1. Ta((CH₃)₃CN)(N(CH₃)₂)3/SiH₃N(CH₃)₂ thermal ALD process for TaSi₂ on Si-terminated TaSi₂(101̄2), doses: 10 Pa for 2 s then 100 Pa for 10 s, with 5 s purges: a mean-field microkinetic model on r²SCAN+rVV10//rev-vdW-DF2 (worse than guessing on published processes) (remark: this model missed its lab check; growth from the precursor alone may be false; the model has no sink for the precursor's carbon, so any that stays limits growth; saturation is unsure, as dense layers rebuild the surface; no growth of TaSi2, with solid SiC favoured; that may be false, as this functional puts deposition too far uphill; not yet steady) net per-cycle Si growth at 300 °C 0.017 atoms/nm², net per-cycle Ta growth at 300 °C 0.0087 atoms/nm²
2. molecule of O₂ occupying an interstice in an amorphous oxide of Ga and Zn in the atomic ratio 1:5: HSE06 (remark: a learned potential made the glass; not checked against measurements, and a related check on crystals missed) std. dev. of the (0/-2) CTL over sites bordering voids 0.21 eV, std. dev. of the (0/-1) CTL over sites bordering voids 0.22 eV, std. dev. of the (-1/-2) CTL over sites bordering voids 0.24 eV
3. Si, interstitial hafnium atom, in its lowest form at each charge: r²SCAN (remark: the spin is unsure) (2+/+) thermodynamic transition level above the valence band edge 0.09 eV, pressure derivative of the (+2/+1) level position above the valence-band maximum -15 meV/GPa, pressure dependence of the (+2/+1) level depth below EC, d(EC − ET)/dP -3 meV/GPa; vs lab value: Si (Fd-3m): defect level above the valence band 0.32 eV (single crystal, for Hf, double donor, interstitial, DLTS)
4. originally bare AlN(101̄0) in which 2.2 N per nm² were replaced by 3 Cl apiece, 0.93 nm² cell: r²SCAN+rVV10 (remark: from a provisional projection) ⟨ICOHP⟩ of Cl–Al bonds, added Cl bound to 2 Al -4.67 eV, ICOBI_avg (Cl–Al) for added Cl with 2 Cl–Al bonds 0.54
5. Co at the (20-21)[1-210] symmetric tilt grain boundary in hcp Ru, substituting for Ru, 1.39 solute atoms per nm²: r²SCAN (remark: the functionals differ on the solute's moment) m_Co, magnetic moment of the Co solute 1.48 Bohr magnetons
6. gaseous InMe(tBu)⁻, singlet, anion of: (tert-butyl)(methyl)indium: ωB97X-D3(BJ) E_ZPE 4.158 eV
7. disordered RuO₂/Ru(0001) with 3.8 OH nm⁻², a stand-in for ruthenium's native oxide, reaction O-H* + Ru(tmm)(CO)3 → O-Ru(CO)3(tmm·H)* (Ru(tmm)(CO)3 = tricarbonyl(trimethylenemethane)ruthenium) at a full inhibitor layer of bis(dimethylamino)dimethylsilane (bound by SiMe2(NMe2)2 + H* → SiC4H12N* + C2H7N; 1.9 per nm²), 1.57 nm² cell: r²SCAN+rVV10 (remark: not checked against measurements; from a constrained structure, not a true saddle; one patch of a glass that a learned potential made; the true top may be higher) ETS − E(separated reactants) 0.88 eV, Ea from the adsorbed state 1.54 eV, change in transition-state energy due to the inhibitor (inhibited − uninhibited, most favorable site on each) 0.97 eV
8. W(CH₃)₄/t-WSi₂(112) (Si-terminated): r²SCAN+rVV10//rev-vdW-DF2 (remark: the same calculation in rev-vdW-DF2 missed its lab check; some starts fell apart, so it may be short-lived) formation energy (reference species: W(s), CH₄(g), H₂(g)) 3.37 eV
9. vacuum-separated Hf₀.₅Zr₀.₅O₂ (001) slab containing 6 cation planes and constructed from the non-centrosymmetric orthorhombic structure (space group Pca2_1), polar axis c, Hf and Zr in alternate planes, 1×2 cell, with 1 × (F⁻ added on the positive face and O replaced by F on the negative face) per 53 Å² cell: r²SCAN+rVV10 (remark: not checked against measurements; includes the effect of the field from its faces' net charge; rough, as the bare film leaves this phase) reaction energy per pair of surface charges added to the bare film, consuming HF and releasing H₂O (negative = favorable) -1.325 eV
10. dissociative attachment process e + TaOF₃ → F⁻ + TaOF₂ in the gas phase: r²SCAN-D4//ωB97X-D3(BJ) (remark: not checked against measurements) thermochemical threshold Eth(0 K) 3.30 eV
11. t-ZrO₂, bismuth incorporated on the zirconium sublattice: HSE06 (remark: spin-orbit coupling matters here, and is left out; the host's gap may be too narrow; this method missed its lab check) (+/-) thermodynamic transition level above the valence band edge 2.19 eV, (+/-) thermodynamic transition level below the conduction band edge 3.55 eV
12. gas-phase reaction between OsO₄ and SiH₄ yielding the addition product OsO₂(SiH₃O)(OH): ωB97X-D3(BJ) q(Os) (Hirshfeld, reactant 1) 0.97 e, second reactant's reacting H–Si bond length 1.48 angstrom, BO_Mayer(H–Si) of the reacting bond in reactant 2 0.96
13. reactant complex of the gas-phase reaction HfCp2Cl2 + B(OH)(OSiH3)2 → Hf(OB(OSiH3)2)CpCl2 + CpH, singlet; second reactant: a molecular model of boron's hydroxyl; surface modeled: silica: PW6B95-D3(BJ)//ωB97X-D3(BJ) (remark: not checked against measurements) enthalpy minus the summed enthalpies of the isolated reactants, all at 298 K -32.2 kJ/mol
14. elementary step MoO(CH₂CHCHCH₂)* + * → MoO* + CH₂CHCHCH₂* on Mo(110): optB88-vdW//rev-vdW-DF2 (remark: the same calculation in rev-vdW-DF2 missed its lab check; close to its periodic image, so may depend on the cell's size) activation energy from the adsorbed reactant 0.94 eV
15. a-SiO₂ (4.1 OH/nm²), reaction O-H* + MoO2Cl2 → O-MoO2Cl* + HCl at a full inhibitor layer of (3-aminopropyl)triethoxysilane (bound by APTES + H* → SiC7H18NO2* + C2H6O; 1.4 per nm²), less one molecule per cell,, 1.45 nm² cell: rev-vdW-DF2//r²SCAN+rVV10 (remark: not checked against measurements; one patch of a glass that a learned potential made; the slab has a lower form) ETS − E(separated reactants) 0.24 eV, Ea from the adsorbed state 1.16 eV, ΔE_rxn (separated reactants → adsorbed products) -0.35 eV, energy of the separated products relative to the separated reactants -0.05 eV
16. N₂ adsorbed at the fluorinated (101̄0) face of wurtzite ZnO, 11.9 F per square nanometre, coverage 0.75 per nm², intact: r²SCAN+rVV10 (remark: not checked against measurements; the surface is metastable, as it has a lower form) adsorption energy, defined as E(adsorbate/surface) − E(surface) − E(free adsorbate) -0.20 eV
17. dissociation of adsorbed CH₃CH(CH₃)NC(CH₃)NC(CH₂)CH₂ into adsorbed CH₃C(CH₃)NC(CH₃)NC(CH₂)CH₂ and H on Cu(111): rev-vdW-DF2 TS C···H distance (bond cleavage) 1.84 angstrom, transition-state imaginary-mode wavenumber with immobile slab atoms, sign dropped 603 cm⁻¹, net Bader charge of the adsorbate at the transition state -0.69 e, zero-point energy correction to the forward activation energy -0.20 eV
18. amorphous MgAl2O4, reaction Mg-O + H2O → Mg-OH + H-O of one molecule with one Mg-O bond, at the bond with the lowest transition state found: rev-vdW-DF2 on r²SCAN+rVV10 geometries (remark: barely checked against measurements; a learned potential made the glass; probably about 0.2 eV too low, to judge by coupled cluster on molecules; the search is unsure in glasses with a metal; the molecule may have easier ways to react) Ea (from the molecule's lowest state next to the bond) -0.01 eV
19. one Sb atom on free-standing monolayer h-BN with a six-atom hole (one ring), where it lands, in a periodic sheet of 66 atoms: r²SCAN+rVV10 HOMO level, with the atom-side vacuum level as zero -5.23 eV, E_LUMO vs. vacuum level on the side with the atom -3.69 eV
20. pristine RuAl(110), surface Ru atom (bonded to 6 Al and 4 Ru, and to N and Si of the adsorbate; 0.2 Å above the adsorbate-free surface's top heavy atom; one of 2 alike) beside intact adsorbed SiH2(NMe2)2, coverage 1.00 per nm²: r²SCAN ΔSCF on r²SCAN+rVV10 geometries (remark: its lab check passed, but had no case like this; at best metastable, as a reacted form is lower) Ru 3d5/2 CLS relative to the substrate component 0.36 eV, ΔBE_initial(Ru 3d5/2) vs. substrate peak 0.43 eV, final-state (screening) contribution to the Ru 3d5/2 binding energy shift from the substrate line -0.07 eV
21. the gas-phase dissociative electron attachment e⁻ + MoBr(CO)2 → Mo(CO)2⁻ + Br: B2GP-PLYP-D3(BJ)//ωB97X-D3(BJ) (remark: not checked against measurements; a ground state's spin is unsure) thermochemical threshold Eth(0 K) 2.28 eV
22. polar Pca2₁ phase of ZrO₂ with 12.5 cat.% Ti, stress-free, one quasi-random Zr28Ti4O64 cell, uniform polarization reversal through the tetragonal structure: LDA (remark: not checked against measurements) transition-state energy for polarization switching, relative to the initial polar state 41.4 meV per formula unit, energy difference between the reversed and initial states at fixed dopant positions 2.5 meV per formula unit, Ps = ΔP/2 along the c axis 57.6 μC/cm²
23. amorphous InGaZnO₄ quenched at 270 K/ps, Zn atom (neighbours O at 1.95, 2.01 and 2.08 Å; H at 1.64 Å; nearest metal Zn at 3.01 Å; 1.64 Å from the defect) at interstitial H (charge -1; as H on metal; nearest metals Zn at 1.6 Å, Zn at 1.8 Å, In at 2.7 Å, Zn at 3.2 Å and Zn at 3.6 Å): r²SCAN ΔSCF (remark: not checked against measurements; a learned potential made the glass; the structure isn't a minimum in HSE06; usually not the lowest form at this charge; without the cell's charged background, about 0.2 eV higher per unit of positive charge) ΔBE(Zn 2p) relative to the Zn mean in the defect-free film -0.07 eV
24. Mg-doped ZnO (P63mc, 2.78% of Zn sites substituted, 1.2×10²¹ cm⁻³), periodic array of neutral dopants, at the undoped r2SCAN lattice, no spin-orbit coupling: r²SCAN (remark: not checked against measurements) shift of the valence band maximum on doping, referenced to the host atomic cores -0.025 eV, retained spectral weight at the valence band maximum (VBM) 98 %, proportion of the VBM wavefunction residing on Mg 0.0 %, shift of the conduction band minimum on doping, referenced to the host atomic cores 0.040 eV, conduction-band-edge spectral weight after doping 100 %, Mg share of the CB edge 0.6 %
25. gas-phase reaction TeCl2 + NH3 → TeCl(NH2) + HCl: r²SCAN-D4//PBE0-D3(BJ) (remark: not checked against measurements) enthalpy of reaction at 298 K 32.0 kJ/mol
26. perovskite SrTiO₃ with 3 Sr replaced by Ba in a supercell of 4 formula units, lowest arrangement found, stress-free, space group Pm, pseudocubic axes a ≤ b ≤ c: LDA (remark: not checked against measurements; a lower form of the perovskite cell exists; omits the quantum motion that keeps real SrTiO3 non-polar; includes local shifts around the defects) avg. Ti polar shift ∥ a 0.050 angstrom, average polar displacement of Ti along b 0.069 angstrom, c component of the average Ti polar displacement 0.069 angstrom
27. the Co adatom on Si-terminated fluorite CoSi2(311), ideal cut, lowest-energy termination: RPBE + transition-state theory with r²SCAN vibrations (remark: the same calculation in r2SCAN missed its lab check on pure metals' adatoms; its lowest form is Si vacancy plus Si adatom plus Co adatom; the vibrations may not be converged with the k-points; a lower path may exist; the vibrations' electronic state is unsure; this ideal face wouldn't be stable in equilibrium) log10 of the defect diffusivity perpendicular to [01̄1] in cm²/s at 300 °C -19.5, common logarithm of the surface mass-transport product δD (cm³/s) across [01̄1] in stoichiometric material at 100 °C -42.9, common logarithm of the surface mass-transport product δD (cm³/s) across [01̄1] in stoichiometric material at 300 °C -31.4, common logarithm of the surface mass-transport product δD (cm³/s) across [01̄1] in stoichiometric material at 400 °C -28.2
28. WC (P-6m2), free-standing 0.65 nm diameter [10-10] nanowire, 16 atoms per repeat, as W8C8: r²SCAN (remark: magnetic here, unlike the bulk, perhaps spuriously; functionals differ widely on its moments) Fermi-level density of states D(EF) after broadening (EF lying in the energy gap) 0.0013 states/(eV atom)
29. gaseous CoH(CH3O)(CO)2(NO): ωB97M-V//ωB97X-D3(BJ) (remark: spin-contaminated; a species has a lower, rearranged form) ground-state spin multiplicity 1
30. fluorine interstitial defect in amorphous In-Ga-Zn oxide of metal composition In:Ga:Zn = 1:1:2, at a site where it rests at charge -1 as a fluoride ion, with F bonded to Zn at 2.05 Å, Zn at 2.36 Å, In at 2.53 Å, Fermi level at the conduction band minimum, against ½F2: HISS (remark: a learned potential made the glass; not checked against measurements; one site in one model) formation energy in charge state -1 -3.65 eV
31. isolated neutral Sr–Pt diatomic system, lowest electronic state found, spin-unrestricted: scalar-relativistic r²SCAN S² expectation value at an internuclear distance of 0.8 Å 0.01, S² expectation value at an internuclear distance of 0.9 Å 0.00, S² expectation value at an internuclear distance of 1 Å 0.00, S² expectation value at an internuclear distance of 1.1 Å 0.00, S² expectation value at an internuclear distance of 1.2 Å 0.00, S² expectation value at an internuclear distance of 1.3 Å 0.00
32. rock salt ZnO with Mg on 41.7% of the cation sites, stress-free, one quasi-random Zn28Mg20O48 cell: LDA (remark: the same calculation in r2SCAN+rVV10 missed its lab check) relative energy (wurtzite phase = 0) 8.6 meV per formula unit